At the PBE level, Zr2Ag (001) [I4/mmm, #139] (thickness t = 6.1 Å) shows a work function of 3.72 eV.
According to PBEsol, a sheet of HfVSe4 [P2/m] (1 layer) has a work function of 5.36 eV.
At the PBEsol level, a (110)-oriented film of ScAg (ca. 7 Å thick, outermost scandium exchanged for lutetium) shows an electronic DOS in a window of about ±0.2 eV centered on the Fermi energy of 0.925 states/eV per atom.
According to PBE, a neutral vacancy on the indium sublattice in CuAu-ordered copper indium selenide (32-atom supercell, referenced to the pure elements) (remark: doubtful: it includes the strain energy of another functional's geometry) has a defect formation energy of 1.81 eV.